DFT results

Within HSE06, Sr4PN3 (Cm, #8) (remark: doubtful: the cell and its end members may not have kept one structure) is found to have a ΔH_mix relative to SrN (C2/m) and SrP (C2/m) of 15.91 meV atom⁻¹.

Sr4P3N (Cm) was studied in r2SCAN (remark: doubtful: the cell and its end members may not have kept one structure), where its ΔH_mix relative to SrN (C2/m) and SrP (C2/m) equals 14.33 meV atom⁻¹.